Computed values

r2SCAN+rVV10 predicts that a slab model of the orthorhombic Pca21 HfO$_2$ (110) surface (free-standing, 8 cation layers) (c as the polar axis, uptake of 1 H$_2$O per surface in a 36 Å² cell) (remark: this method missed its lab check) has a surface energy γ (mean of both faces, relative to the crystal and free H2O at 0 K) of 1.02 J/m2 and an energy of adsorption on the initially bare film, per H$_2$O (negative when energetically favoured) of -2.396 eV.